Calculated properties

Pt2Se in P21/m, monoclinic | r2SCAN+rVV10 | energy of formation -0.2 eV/atom
ScZrMn2Si2 in P21/c | r²SCAN | volume 16 Å³/atom
MgVMo3N6 in P6322, hexagonal | PBEsol | energy of formation -0.9 eV/atom
Sn2IrO6 in P21/c, monoclinic | r2SCAN+rVV10 | volume 11 Å³/atom
Fe2GaCrO6 in Cm, monoclinic | r2SCAN+U | lead of parallel spins over the best other order -145 meV per magnetic atom
Sr2GeO3 in P3, trigonal | r²SCAN | energy of formation -2.5 eV/atom
Ag2RhSiSe5 in P21/m, monoclinic | r2SCAN+rVV10 | calculated least direct gap 0.79 eV
T2-MgAl2C2 in P-3m1, trigonal | r2SCAN+rVV10 | bulk modulus 145 GPa
Pt2CuGa in I4/mmm, tetragonal | r²SCAN | energy of formation -0.5 eV/atom
YAg3PdO4 in Cmce, orthorhombic | HSE06 | volume 15 Å³/atom
MgMnFe4O8 in R3m, rhombohedral | r2SCAN+U | volume 11 Å³/atom
YPtGe in Pmmn, orthorhombic | r²SCAN | energy given off on taking up N2 2.50 eV per molecule | mass that the first step takes up as N2 2.0 %
Mn2Fe3 in Cmme, orthorhombic, (130) facet | r²SCAN | surface energy 2.3 J/m2
MnPd4Ag in P4/mmm, tetragonal | PBEsol | energy of formation -0.1 eV/atom
ZrSe4 in P4/nbm, tetragonal | r2SCAN+rVV10 | density 5.65 g/cm³ | energy above competing phases 74 meV/atom | cohesive energy 4.28 eV/atom
Ru3Se5F2 in Pmma, orthorhombic | r2SCAN+rVV10 | volume 19 Å³/atom